Simulation summary

densified form of amorphous SiO2, one He atom; r2SCAN on r2SCAN+rVV10 geometries (remark: not checked against measurements; the glass is a bond-switching model); activation energy for permeation, from the gas phase to the top of the easiest path through the glass (median of 5 cells) 0.54 eV; overall diffusion barrier along the optimal minimum-energy path (MEP) through the glass, referenced to the lowest-energy site (5-cell median) 0.52 eV
porous organosilicate glass (SiCOH) with two methyl groups to three Si (modelled as Si27C18O45H54), one Xe atom, at one cell's bottleneck, centred 2.98 Å from the nearest atom of the undisturbed glass, closest contact Xe to H 3.35 Å; rev-vdW-DF2 on r2SCAN+rVV10 geometries (remark: not checked against measurements; the glass is a bond-switching model); E_a for permeation (highest transition state on the easiest route through the glass vs. the free gas) -0.15 eV; diffusion activation energy E_D (maximum along the most favourable pathway through the glass, measured from the most stable site) 0.10 eV